Calculated properties

compound, space group, case, functional, remark, result
amorphous InZnO_x (In/Zn = 2/1), -, "O atom (bonded to 2 In and 2 Zn; 3.08 Å from the defect) at an O vacancy (charge 0; the missing O was bonded to 3 In; nearest metals In at 1.6 Å, In at 2.0 Å, In at 2.1 Å, Zn at 3.6 Å and Zn at 3.6 Å)", HSE06 on r2SCAN geometries, such values missed their lab check; a learned potential made the glass, ¹⁷O quadrupole coupling constant (C_Q) -3.95 MHz
Mg-Si co-doped wurtzite GaN with 16.7% Mg and 16.7% Si on the cation sites, -, "(0001) film at +2% biaxial strain, one quasi-random Ga32Mg8Si8N48 cell, uniform polarization reversal through the layered hexagonal structure", DFT-LDA, not checked against measurements, "ferroelectric switching energy barrier 417.8 meV per formula unit; ΔE(reversed − initial), same dopant site occupancy 3.0 meV per formula unit; Ps along c (ΔP/2) 128.6 μC/cm²"
amorphous GaZnO_x (Ga/Zn = 1/1), -, "O atom (bonded to 1 Ga and 3 Zn; to 1 Ga and 2 Zn without the defect; 3.02 Å from the defect) at interstitial H (charge -1; as H on metal; nearest metals Zn at 1.7 Å, Zn at 1.7 Å, Zn at 2.8 Å, Zn at 3.1 Å and Ga at 3.2 Å)", r2SCAN meta-GGA, "such values missed their lab check; a learned potential made the glass; usually not the lowest form at this charge; the sign means little, as η is near 1", ¹⁷O quadrupole coupling constant (C_Q) -3.02 MHz; quadrupole asymmetry parameter η 0.98
Ru2Al3, I4/mmm, "suspended (101)-oriented film, 0.36 nm in thickness,, 6 atomic layers, both faces Al-terminated and cut 0.58 Å above the next Al layer", PBEsol on rescaled r2SCAN geometries, partly reconstructed from the ideal cut, "g(EF), electronic density of states per atom at the Fermi level 0.388 states/(eV atom)"
amorphous In-Ga oxide (In:Ga = 2:1), -, "In atom (bonded to 6 O; 3.87 Å from the defect) at an O vacancy holding one H (charge +1; as H on metal; the missing O was bonded to 1 In and 2 Ga; nearest metals Ga at 1.9 Å, Ga at 2.5 Å, In at 2.6 Å, In at 2.9 Å and Ga at 3.6 Å)", LAK on r2SCAN geometries, "such values missed their lab check, which had only other elements; a learned potential made the glass", ¹¹⁵In quadrupole coupling C_Q (eQV_zz/h) 144 MHz
bare (0001)-oriented cobalt surface, -, "O atom (bonded to S) of intact adsorbed MeSO3H, coverage 1.19 per nm²", RPBE ΔSCF on r2SCAN+rVV10 geometries, "not checked against measurements; at best metastable, as a reacted form is lower", "core-level O 1s binding-energy shift (relative to O bonded to S in gaseous MeSO3H, after adding the adsorbate-free surface's work function) -1.27 eV"
"SrZrO3 (perovskite, 8 f.u.) with H interstitial (×2) and Sr vacancy (×1) defects", -, "lowest arrangement found, stress-free, space group Pm", r2SCAN+rVV10, not checked against measurements, O contribution to the valence band maximum 0.96; fraction of Zr character at the bottom of the conduction band 0.84; fraction of Sr character at the bottom of the conduction band 0.10; fraction of O character at the bottom of the conduction band 0.06
Si-C bond-breaking step in the aqueous etch of Si(OSiH3)2(OH)-CH3 (low-k organosilicate glass cluster model) by two HF, -, "3 further explicit waters, etchant at 1 mol/L, its parts already together, associative path", ωB97M-V/C-PCM//B3LYP-D4, this method missed its lab check, "ΔG‡(25 °C, largest rise from reactants or any earlier minimum) 184.2 kJ/mol; log10 of the Eyring rate constant per bond (s⁻¹) at 25 °C and 1 M preassociated etchant -19.5"
gas-phase dissociative electron attachment e⁻ + Sn(allyl)Me3 → SnMe3⁻ + allyl, -, -, CCSD(T)//ωB97X-D3(BJ), not checked against measurements, 0 K thermochemical limit for the reaction 0.80 eV
step HF* + O* → OH* + F* on the (100) facet of Ir, -, -, rev-vdW-DF2, not checked against measurements, reaction energy for separately adsorbed reactants and products -0.49 eV
a-SiO2 (4.1 OH/nm²), -, "band of the Si-O stretch of OH bonded to Si (mixed with the bend of OH bonded to Si; the higher in wavenumber of 2 such; one mode per cell) at the reacting site before the step O-H* + O-Ru(C5H5)* → (O)2Ru* + CpH (earlier: RuCp2 binds at O-H and loses Cp as CpH), 1.5 nm² cell", r2SCAN+rVV10, "not checked against measurements; one small patch, and a learned potential made the glass", IR intensity per cell with the field normal to the surface 3.7 km/mol
amorphous In2O3, -, "In atom (bonded to 6 O at 2.10 to 2.37 Å), defect-free, quenched sample 5", HSE06 on r2SCAN geometries, "such values missed their lab check, which had only other elements; a learned potential made the glass; the sign means little, as η is near 1", ¹¹⁵In quadrupole coupling C_Q (eQV_zz/h) 201 MHz